[GAM] Ga₄InNAs₄ (space group No. 8), neutral point defect In_Ga (site 1 of 4), 30-atom cell, from the pure elements (remark: doubtful: it includes the strain energy of another functional's geometry): energy of formation = 1.08 eV
[HSE06] MgScCrS4 (space group Imma), neutral Sc-on-Mg antisite, 28-atom cell, from the pure elements (remark: doubtful: it includes the strain energy of another functional's geometry): energy of formation = -0.36 eV
[r²SCAN] GaNi₂Mg₃ (space group No. 227), neutral point defect Cᵢ, 24-atom cell, from the pure elements: energy of formation = 2.29 eV
[r²SCAN] NbTi₄CN₄ (space group No. 160), neutral point defect V_Nb, 40-atom cell, from the pure elements (remark: doubtful): energy of formation = 1.17 eV
[SOGGA] Zn₈Hf (space group No. 139), neutral point defect Hᵢ, 27-atom cell, Hf-rich (remark: doubtful: it includes the strain energy of another functional's geometry): energy of formation = 0.08 eV
[MACE-MPA-0 (machine-learned potential)] ordered SrTa₀.₅Nb₀.₅O₃ (space group No. 123), neutral point defect Taᵢ, 30-atom cell, from the pure elements: energy of formation = 6.05 eV
[SevenNet-l3i5 (machine-learned potential)] CaPt3P (space group C2/m), neutral Pt vacancy (9-fold site), 30-atom cell, from the pure elements: energy of formation = 1.53 eV
[r2SCAN+D3(BJ)] HfNbTe4 (space group P-3m1), neutral Nb vacancy, 24-atom cell, from the pure elements: energy of formation = 2.49 eV